First-principles data

r²SCAN run on Hf6CrMn3Ga2N2 (Ima2) finished: largest local moment = 3.45 μ_B, μ_0M_s = 0.00 T, spin polarization ratio at the Fermi energy (absolute value) = 0.00 %